Q: What does BEEF-vdW give for the Ag4Cu (001) surface [C2/m, #12] (11.4 Å film)?
A: The average DOS within approximately ±0.2 eV of the Fermi level is 0.299 states/eV per atom.

Q: What does MACE-MPA-0 (machine-learned potential) give for the Ta2Pd (110) surface [Fmmm, #69] (13.8 Å film)?
A: The surface formation energy is 2.38 J m⁻².

Task: estimate the DFT-r2SCAN result for substitutional Cr on the Cu site (Cr_Cu) in CuO [P4_2/mmc, #131] (1 in 16).
Answer: average DOS within approximately ±0.4 eV of the Fermi level 0.178 states/eV per atom, spin polarization around the Fermi energy 7.93 %, net spin magnetisation per cell 2.992 Bohr magnetons and maximum local spin moment 2.874 Bohr magnetons

Q: What does r2SCAN+SOC give for La3Te2S [P-3m1, #164]?
A: The average DOS within approximately ±0.2 eV of the Fermi level is 0.661 states/eV per atom.

Task: estimate the optB88-vdW result for H substituting for N in Al6C3N2 [R-3m] (1 in 8) (remark: doubtful: it includes the strain energy of another functional's geometry).
Answer: ΔE_sub 4.44 eV

Q: What does HISS give for substitutional In on the Al site (In_Al) in BaCaCuAl [R3m, #160] (1 in 7)?
A: The average DOS within approximately ±0.4 eV of the Fermi level is 0.727 states/eV per atom.

Q: What does OFR2 give for a neutral Ir vacancy in Mg2IrSi2 [P4/mbm] (40-atom cell)?
A: The average DOS within approximately ±0.4 eV of the Fermi level is 0.210 states/eV per atom.

Q: What does BEEF-vdW give for AuSn5Sb4 [I4/mmm, #139]?
A: The average DOS within approximately ±0.4 eV of the Fermi level is 0.504 states/eV per atom.